First-principles data

Compound & Symmetry & Case & Functional & Remark & Result \\
\hline
BaTl₂O₂ & R3̄m & - & DFT (LDA) & - & mean atomic volume 21 Å³/atom \\
Co₇Ag & P1 & - & DFT-r2SCAN & - & N(E) within ~0.4 eV of EF 0.787 states/eV per atom; spin polarisation near the Fermi level -66.31 %; largest local spin magnetic moment μ_spin 1.940 μ_B \\
TiB₂ & P3̄m1 & point defect Mn_Ti, site fraction 1/18 & DFT-r2SCAN & - & substitution energy E_sub 3.0 eV \\
Fr3MnO4 & Imm2 & Cl substituting for O (6-fold site), 1 in 16 & DFT-HSE06 & - & computed maximum gap around the Fermi energy 3.175 eV; computed electronic gap between occupied and empty levels 3.175 eV; total spin moment ms of the cell 9 μ_B; largest local spin magnetic moment μ_spin 2.405 μ_B \\
ordered V₃Sn₀.₅Ge₀.₅ & Pm3̄ & neutral point defect v_Sn, relative to the pure elements, supercell of 32 atoms & DFT-HSE06 & doubtful: it includes the strain energy of another functional's geometry & E_form 4.2 eV \\
TiRuSi & Pnma & Al substituting for Si, 1 in 8 & mBEEF & - & N(E) within ~0.4 eV of EF 0.458 states/eV per atom \\
TeSeO4 & Pmc21 & - & GW (G₀W₀@r²SCAN) & - & computed band gap 5.0 eV \\
MgZn2N2 & P-3m1 & (11-20) surface, 9.9 Å film & DFT-HSE06 & - & electron affinity 3.4 eV \\
PdAu3In3Sn3 & P3m1 & - & DFT-PBEsol & - & elastic constant C33 149.7 GPa; elastic constant C44 25.97 GPa; polycrystalline Poisson's ratio ν (Hill average) 0.373; polycrystalline longitudinal sound velocity 3.349 km/s; polycrystalline transverse sound velocity 1.506 km/s; Debye temperature (elastic) 179.1 K \\
(110)-oriented MgCu₂SiS₂Se₂ surface & Fmm2 & 5.5 Å thin film & DFT-HSE06 & - & computed band gap 2.8 eV \\
BaRuIrGe2 & I-4m2 & (100) surface, 17.1 Å film & DFT-r2SCAN & - & average nearest-neighbour interatomic distance 2.604 Å; distance between the top and bottom atomic planes of the slab 15.46 Å; shortest interatomic distance 2.326 Å \\
BaMgLa2O5 & Immm & - & WC & - & mean atomic volume 15 Å³/atom \\
BaSrTlInI₆ & R3 & - & DFT-r2SCAN & - & formation energy -1.6 eV per atom \\
Li₂TeCl₆ & P3̄1m & atomically thin sheet, 2 monolayers & rVV10 & - & me* 0.96 m_0 \\
ScZrIn & I4mm & - & DFT (LDA) & - & N(E) within ~0.2 eV of EF 0.732 states/eV per atom; average vF 3.369 10⁵ m/s \\
Ba₂ZnAsSb & P2₁/m & point defect Se_As, 12.5% Se doping & DD-RSH-CAM & doubtful: a hybrid seldom loses a moment, so this one has probably kept a false state from its start & computed maximum gap around the Fermi energy 0.756 eV; computed electronic gap between occupied and empty levels 0.000 eV; total spin moment ms of the cell 0.000 μ_B; largest local spin magnetic moment μ_spin 0.000 μ_B \\
Cd4HgS3Te2 & Cm & - & DFT-HSE06 & - & cell parameter a 14.45 Å; cell length b 4.358 Å; c lattice constant 10.64 Å \\
ZrTi₄VN₆ & P1 & neutral point defect v_Ti (site 3 of 4), relative to the pure elements, supercell of 36 atoms & DFT-r2SCAN & - & E_form 2.9 eV \\
(110)-oriented Mg₃BN₃ surface & P4/mmm & 10.9 Å thin film & DFT-HSE06 & - & computed band gap 1.5 eV \\
(100)-oriented K₂Sn₃Te₅ surface & C2/m & 20.4 Å thin film & DFT-PBEsol & - & surface energy σ 0.1 J/m^2 \\
(100)-oriented NaMg₂InSe₄ surface & I4̄2m & 15.6 Å thin film & PBEsol+D3 & - & computed band gap 1.1 eV \\
BaCa2Mg & C2/m & Y substituting for Ba, 1 in 8 & r²SCAN+SOC & doubtful: it includes the strain energy of another functional's geometry & substitution energy E_sub 0.2 eV \\
Ru₃Co₂Ni₂ & Cm & - & DFT-HSE06 & - & computed band gap 0.0 eV \\
AlNbO₄ & P2 & point defect P_O (site 4 of 6), site fraction 1/24 & DFT-r2SCAN & - & total spin moment ms of the cell 1 μ_B \\